DFT results

Within HISS + transition-state theory with a kT/h prefactor, the As_2O≡Ga• defect near the interface of Al2O3 on cation-ended In0.5Ga0.5As(001) (0.5 Å into the In0.5Ga0.5As from interface 1, the upper cation-terminated (001) face of In0.5Ga0.5As against Al2O3, total charge 0, reaction: Ga-H + H2O → Ga-OH + H2) (remark: one path at one site in one model; not checked against measurements) is found to have a log10(k_forward [s⁻¹]), ZPE included, at 125 °C of -1.3 and a log10(k_forward [s⁻¹]), ZPE included, at 400 °C of 4.8.
A Si dangling bond (backed by three Si, a centre of the Pb family) near the interface of Si(001)/SiO2 interface (0.9 Å into the Si from interface 1, total charge 0, reaction: Si-Cl + H2O → Si-OH + HCl) was studied in HISS + transition-state theory with a kT/h prefactor (remark: one path at one site in one model; more than one step, with one saddle converged; not checked against measurements), where its log10(k_forward [s⁻¹]), ZPE included, at 125 °C equals -6.1 and its log10(k_forward [s⁻¹]), ZPE included, at 400 °C equals 1.9.
Within RPBE + transition-state theory with a kT/h prefactor, a Si dangling bond back-bonded to three Si atoms near the Al2O3/Si(001) interface (0.9 Å into the Si from interface 1, the upper (001) face of Si against Al2O3, total charge 0, reaction: Si-H → bare Si + H on a nearby anion) (remark: one path at one site in one model; the same calculation in HSE06 missed its lab check) is found to have a log10(k_forward [s⁻¹]), ZPE included, at 125 °C of 6.7, a log10(k_forward [s⁻¹]), ZPE included, at 400 °C of 9.5, a log10 k_−1 (k_−1 in s⁻¹, reverse step, ZPE-corrected) at 125 °C of 8.4 and a log10 k_−1 (k_−1 in s⁻¹, reverse step, ZPE-corrected) at 400 °C of 10.5.
an As dangling bond (back-bonded to two Ga) near the Al2O3/As-terminated GaAs(001) interface (0.7 Å into the GaAs from interface 1, the upper As-terminated (001) face of GaAs against Al2O3, total charge 0, reaction: among the atoms of As-H + H2O, a step that breaks As-H and O-H and forms As-As, Al-O and H-H) was studied in HISS + transition-state theory with a kT/h prefactor (remark: one path at one site in one model; a more direct path may be much lower; not checked against measurements), where its log10(k_forward [s⁻¹]), ZPE included, at 125 °C equals 7.8, its log10(k_forward [s⁻¹]), ZPE included, at 400 °C equals 10.1, its log10 k_−1 (k_−1 in s⁻¹, reverse step, ZPE-corrected) at 125 °C equals -1.4 and its log10 k_−1 (k_−1 in s⁻¹, reverse step, ZPE-corrected) at 400 °C equals 4.7.
a N3≡Ga• dangling bond near the SiO2/Al0.25Ga0.75N polar-face interfaces (0.6 Å into the Al0.25Ga0.75N from interface 1, the metal face, (0001), of Al0.25Ga0.75N against SiO2, total charge 0, reaction: among the atoms of Ga• + H2S, a step that breaks Ga-O and S-H and forms Al-S, Ga-O and O-H) was studied in HISS + transition-state theory with a kT/h prefactor (remark: one path at one site in one model; a more direct path may be much lower; more than one step, with one saddle converged; not checked against measurements), where its log10(k_forward [s⁻¹]), ZPE included, at 125 °C equals -3.1, its log10(k_forward [s⁻¹]), ZPE included, at 400 °C equals 3.6, its log10 k_−1 (k_−1 in s⁻¹, reverse step, ZPE-corrected) at 125 °C equals -3.3 and its log10 k_−1 (k_−1 in s⁻¹, reverse step, ZPE-corrected) at 400 °C equals 3.6.
Within HSE06 + transition-state theory with a kT/h prefactor, an O vacancy close to the interface of a HfO2/SiO2 gate stack on Si0.75Ge0.25(001) biaxially strained to match Si (0.3 Å into the Si0.75Ge0.25 from interface 1, the upper (001) face of Si0.75Ge0.25 against SiO2, total charge 0, reaction: Si-Si + H2S → Si-SH + H-Si) (remark: one path at one site in one model; an end point may not be fully relaxed; more than one step, with one saddle converged; not checked against measurements) is found to have a log10(k_forward [s⁻¹]), ZPE included, at 125 °C of -10.8 and a log10(k_forward [s⁻¹]), ZPE included, at 400 °C of -0.9.
near-interface V_O, SiO2 on Si-strained Si0.75Ge0.25(001) (5.7 Å into the amorphous SiO2 from interface 1, total charge 0, reaction: Si-Si + HF → Si-F + H-Si) was studied in HSE06 + transition-state theory with a kT/h prefactor (remark: one path at one site in one model; an end point may not be fully relaxed; the reactants have a lower arrangement; not checked against measurements), where its log10(k_forward [s⁻¹]), ZPE included, at 125 °C equals -1.6 and its log10(k_forward [s⁻¹]), ZPE included, at 400 °C equals 4.6.
a Ga dangling bond with two Sb and one O back-bond near the Al2O3/Ga-terminated GaSb(001) interface (0.2 Å into the GaSb from interface 1, the upper cation-terminated (001) face of GaSb against Al2O3, total charge 0, reaction: Ga• + H2O → Ga-OH + H) was studied in r²SCAN + transition-state theory with a kT/h prefactor (remark: one path at one site in one model; more than one step, with one saddle converged; the released atom ends up bonded, not free; the reactants have a lower arrangement; not checked against measurements), where its log10(k_forward [s⁻¹]), ZPE included, at 125 °C equals 9.7 and its log10(k_forward [s⁻¹]), ZPE included, at 400 °C equals 11.3.
Within HISS + transition-state theory with a kT/h prefactor, an oxygen vacancy close to the interface between amorphous SiO2 and (-201) β-Ga2O3 (6.1 Å into the β-Ga2O3 from interface 1, total charge +1, reaction: H in the O vacancy → the vacancy + H on a nearby anion) (remark: one path at one site in one model; not checked against measurements) is found to have a log10(k_forward [s⁻¹]), ZPE included, at 125 °C of -11.8, a log10(k_forward [s⁻¹]), ZPE included, at 400 °C of -1.5, a log10 k_−1 (k_−1 in s⁻¹, reverse step, ZPE-corrected) at 125 °C of 0.7 and a log10 k_−1 (k_−1 in s⁻¹, reverse step, ZPE-corrected) at 400 °C of 5.9.
Within HSE06 + transition-state theory with a kT/h prefactor, an O vacancy near the Al2O3/4H-SiC(0001) interface (2.9 Å into the amorphous Al2O3 from interface 1, the Si face, (0001), of 4H-SiC against Al2O3, total charge +1, reaction: H in the O vacancy → the vacancy + H on a nearby anion) (remark: one path at one site in one model; not checked against measurements) is found to have a log10(k_forward [s⁻¹]), ZPE included, at 125 °C of -14.3, a log10(k_forward [s⁻¹]), ZPE included, at 400 °C of -2.9, a log10 k_−1 (k_−1 in s⁻¹, reverse step, ZPE-corrected) at 125 °C of -0.1 and a log10 k_−1 (k_−1 in s⁻¹, reverse step, ZPE-corrected) at 400 °C of 5.4.
Within r²SCAN + transition-state theory with a kT/h prefactor, an O vacancy near the interface of monoclinic HfO2(001) on amorphous SiO2 (6.0 Å into the amorphous SiO2 from interface 1, total charge 0, reaction: Si-Si + NH3 → Si-NH2 + H-Si) (remark: one path at one site in one model; not checked against measurements) is found to have a log10(k_forward [s⁻¹]), ZPE included, at 125 °C of -9.4, a log10(k_forward [s⁻¹]), ZPE included, at 400 °C of -0.1, a log10 k_−1 (k_−1 in s⁻¹, reverse step, ZPE-corrected) at 125 °C of -14.8 and a log10 k_−1 (k_−1 in s⁻¹, reverse step, ZPE-corrected) at 400 °C of -3.2.
Within HISS + transition-state theory with a kT/h prefactor, an In dangling bond with two P and one O back bonds near the interface between Al2O3 and In-terminated InP(001) (0.4 Å into the InP from interface 2, the lower cation-terminated (001) face of InP against Al2O3, total charge +1, reaction: In-H + H in a bond of the channel → bare In + H2) (remark: one path at one site in one model; the bonds that change differ from those named; the reactants have a lower arrangement; not checked against measurements) is found to have a log10(k_forward [s⁻¹]), ZPE included, at 125 °C of 4.1 and a log10(k_forward [s⁻¹]), ZPE included, at 400 °C of 7.9.